When an O atom (bonded to 1 Ga and 2 Zn; 2.67 Å from the defect) at an O vacancy (charge 0; the missing O was bonded to 1 In, 1 Ga and 1 Zn; nearest metals Zn at 1.4 Å, Ga at 1.7 Å, In at 1.9 Å, Zn at 2.8 Å and Zn at 3.4 Å) in InGaZnO4 (amorphous, low density, 5.53 g/cm³) is calculated with HSE06 on r2SCAN geometries (remark: such values missed their lab check; a learned potential made the glass), the ¹⁷O C_Q is 5.63 MHz. We ran r2SCAN+rVV10 on an unsupported monoclinic θ-Al2O3(001) film (C2/m, 6 cation layers) (indices based on a 11.8 × 2.9 × 5.6 Å unit cell, 2×1 supercell, coverage of 3 H2O per 34 Å² on each side) (remark: not checked against measurements; some molecules are loosely bound and turn easily; sensitive to the arrangement of H) and found that its effective coordination number (ECN) in cation layer 1, counting from the face with higher E_vac is 4.9, its effective coordination number (ECN) in cation layer 2, counting from the face with higher E_vac is 4.9, its effective coordination number (ECN) in cation layer 3, counting from the face with higher E_vac is 4.9, its effective coordination number (ECN) in cation layer 4, counting from the face with higher E_vac is 4.9, its effective coordination number (ECN) in cation layer 5, counting from the face with higher E_vac is 4.9 and its effective coordination number (ECN) in cation layer 6, counting from the face with higher E_vac is 4.9. We ran r2SCAN with HSE06 band edges on B on O's site in HfZrO4 [P-1] (an ordered alloy, on the 2i site with 1 Hf + 2 Zr + 1 O neighbours at a mean 2.20 Å) (remark: a further charge may be stable) and found that its maximum stable charge state is 5 e and its lowest stable charge state is -3 e. We ran r2SCAN-D4/SMD//B3LYP-D4 with no outer waters and a literature proton hydration energy on the aqueous half-reaction [Fe(OH)4]⁻ + e⁻ ⇌ [Fe(OH)4]²⁻ (remark: the same calculation in ωB97M-V/SMD missed its lab check; the method's mean absolute error on like measurements is 0.26 V) and found that its E⁰ vs. standard hydrogen electrode is -1.65 V.